First-principles data

In the lab, Mo2N (cubic, Fm-3m) shows a density of 9.46 g/cm³ (298 K). r²SCAN predicts that dimolybdenum nitride (P6₃/mmc) (without spin polarization) has a density of 9.48 g/cm³, a cohesive energy of 5.69 eV/atom and a states at Fermi level of 0.804 per eV per atom. r²SCAN+U gives Mn₂O(PO₄) (C2/c) a volume of 11.3 Å³ per atom. r²SCAN gives Mn₂FeSn (P4/mmm) a volume of 15.3 Å³ per atom. r²SCAN gives HfTa2W4 (R-3m) a density of 16.94 g/cm³, an energy above competing phases of 71 meV/atom, a cohesive energy of 7.80 eV/atom and a states at Fermi level of 0.41 per eV per atom.